Computed values

[DFT-HSE06] 4H-carborundum, complex of the Si vacancy and H in an interstitial position, 4H polytype, charge -1, spin 1, on the hexagonal site of Si, about C3v symmetry (remark: such values missed their lab check; not corrected for spin contamination): DSS = 1954 MHz, magnitude of the transverse zero-field splitting from dipolar spin-spin coupling alone = 0.00 MHz
[PBEsol on HSE06 geometries] α-quartz silicon dioxide, complex of C at the O position and Mg at the Si position, charge 0, spin 1, about C1 symmetry (remark: such values missed their lab check; the ground state is unsure; not corrected for spin contamination): DSS = 21363 MHz, magnitude of the transverse zero-field splitting from dipolar spin-spin coupling alone = 579 MHz